Simulation summary

When BaCu2GeS4 (#152) (+1.6% biaxial strain in the (0001) plane) is calculated with r²SCAN, the lattice strain Δd/d_0 of the (0001) planes is -1.164 %.

We ran r²SCAN on CaZrN2 (#166) (-0.5% biaxial strain in the (0001) plane) and found that its lattice strain Δd/d_0 of the (0001) planes is 0.208 %.

When InAl4N5 (R-3m) (-0.8% biaxial strain in the (0001) plane) is calculated with r²SCAN, the lattice strain Δd/d_0 of the (0001) planes is 0.192 %.

We ran HSE06 on LiRuF6 (#149) (+1.2% biaxial strain in the (0001) plane) and found that its lattice strain Δd/d_0 of the (0001) planes is -0.474 %.

When CsSbCl6 (#148) (+2.4% biaxial strain in the (0001) plane) is calculated with r²SCAN, the lattice strain Δd/d_0 of the (0001) planes is -0.728 %.

We ran r2SCAN+D3(BJ) on 3R-NbSe2 (R3m) (-1% biaxial strain in the (0001) plane) and found that its lattice strain Δd/d_0 of the (0001) planes is 0.371 %.

When Li10N3Br (#187) (-1% biaxial strain in the (0001) plane) is calculated with HSE06, the lattice strain Δd/d_0 of the (0001) planes is 0.135 %.

We ran r²SCAN on CdCN2 (R-3m) (+0.5% biaxial strain in the (0001) plane) and found that its lattice strain Δd/d_0 of the (0001) planes is -0.303 %.

When Föppl-structure LiO (+1.6% biaxial strain in the (0001) plane) is calculated with r²SCAN, the lattice strain Δd/d_0 of the (0001) planes is -0.195 %.

We ran HSE06+D3 on BeS (#164) (-3% biaxial strain in the (0001) plane) and found that its lattice strain Δd/d_0 of the (0001) planes is 0.602 %.

When InGaSSe (#156) (-1.5% biaxial strain in the (0001) plane) is calculated with r2SCAN+D3(BJ), the lattice strain Δd/d_0 of the (0001) planes is 1.389 %.

When Cs3TlF4 (#160) (-2% biaxial strain in the (0001) plane) is calculated with HSE06, the lattice strain Δd/d_0 of the (0001) planes is 2.106 %.

When hexagonal diamond Si (P63/mmc) (-1.5% biaxial strain in the (0001) plane) is calculated with r²SCAN, the lattice strain Δd/d_0 of the (0001) planes is 0.496 %.

When Si2CGe (#186) (-2.25% biaxial strain in the (0001) plane) is calculated with r²SCAN, the lattice strain Δd/d_0 of the (0001) planes is 0.953 %.

We ran r²SCAN on CuS (#186) (+2.4% biaxial strain in the (0001) plane) and found that its lattice strain Δd/d_0 of the (0001) planes is -2.401 %.

We ran r²SCAN on Ir4NiSi2 (#166) (+3% biaxial strain in the (0001) plane) and found that its lattice strain Δd/d_0 of the (0001) planes is -2.207 %.